Calculated properties

AlFeBi2O6 (space group R-3) / r²SCAN / largest spin moment on one atom 4.114 μB
VKSiO4 (space group P63) / PBE+U / largest spin moment on one atom 1.870 μB